{"compound": "ordered Cd0.75Zn0.25O", "space_group": "#166", "method": "r2SCAN+rVV10", "average volume per atom [Å³ per atom]": 12}
{"compound": "ScHfW3C5", "space_group": "#51", "method": "r²SCAN", "ρ_calc [g/cm^3]": 12.63, "energy above the lowest-energy combination of other phases [meV/atom]": 32, "cohesion energy [eV atom⁻¹]": 7.68, "density of states at the Fermi energy [per eV per atom]": 0.26}
{"compound": "Ti2Mo2Tc2Al", "space_group": "R-3m", "system": "(11-20) surface", "method": "r²SCAN", "electron work function [eV]": 4.6}
{"compound": "Sc4Mg23", "space_group": "#216", "system": "H in an interstitial position (H_i)", "method": "r²SCAN", "remark": "in a cell of 27 atoms", "binding energy of an extra hydrogen atom to the host lattice [eV]": 0.96, "partial atomic volume of a single added H atom [Å³]": 1.6}
{"compound": "Mg6GeO8", "space_group": "Cmmm", "method": "HSE06", "average volume per atom [Å³ per atom]": 10}
{"compound": "CaLa2Co", "space_group": "#62", "method": "r²SCAN", "formation energy from the elements [eV atom⁻¹]": 0.0}
{"compound": "CaMnO2", "space_group": "R-3m", "method": "r²SCAN", "incompressibility [GPa]": 137}
{"compound": "Gd5Pb3", "space_group": "#193", "method": "r²SCAN", "ρ_calc [g/cm^3]": 9.56, "energy above the lowest-energy combination of other phases [meV/atom]": -34, "cohesion energy [eV atom⁻¹]": 4.27, "density of states at the Fermi energy [per eV per atom]": 0.30}
{"compound": "Pt3GaGe5", "space_group": "#31", "method": "r²SCAN", "modulus of elasticity in shear [GPa]": 50, "Young's modulus of elasticity [GPa]": 131}
{"compound": "NaAsTe", "space_group": "#148", "method": "r²SCAN", "formation energy from the elements [eV atom⁻¹]": -0.6}
{"compound": "TaB17N18", "space_group": "#8", "method": "HSE06+D3", "theoretical E_g^SOC [eV]": 1.29, "ρ_calc [g/cm^3]": 3.13, "energy above the lowest-energy combination of other phases [meV/atom]": 225}
{"compound": "Al7Ge2", "space_group": "#166", "method": "r²SCAN", "net magnetic moment μ [Bohr magnetons per atom]": 0.0}
{"compound": "Ni8CrNb15O48", "space_group": "P1", "method": "r2SCAN+U", "incompressibility [GPa]": 156}
{"compound": "SrCu4Al", "space_group": "#65", "system": "(201) surface plane", "method": "r²SCAN", "electron work function [eV]": 3.3}
{"compound": "ordered GeSe0.5S0.5", "space_group": "#11", "method": "diffusion Monte Carlo on cohesion (with LDA's fixed nodes)", "E_coh (DMC) [eV atom⁻¹]": 3.46}
{"compound": "ScTi4Nb9Pt2B16", "space_group": "#47", "method": "a learned potential, on a structure that the potential relaxed and DFT didn't", "MLIP-relaxed volume (no DFT relaxation) [Å³ per atom]": 10.91, "MLIP formation energy (MLIP-relaxed structure, no DFT relaxation) [eV atom⁻¹]": -0.899, "ΔE_MLIP vs. competing phases (MLIP-relaxed, not DFT-relaxed) [meV/atom]": 45}